Simulation summary

Formula & Space group & Functional & Result \\
\hline
Pr$_{2}$Sn$_{2}$O$_{5}$S$_{2}$ & I4/mmm & DFT-r2SCAN & formation energy per atom -2.3 eV/atom \\
BaSrPdGa & R3m & DFT-HSE06 & lowest q = 0 optical phonon frequency ν$_{opt}$ (minus sign if imaginary) 50.35 cm⁻¹ \\
Ti$_{5}$Si & R32 & HISS & lowest q = 0 optical phonon frequency ν$_{opt}$ (minus sign if imaginary) 125.5 cm⁻¹ \\
LaPt$_{4}$Ag & P-6m2 & r2SCAN+SOC & formation energy per atom -0.7 eV/atom \\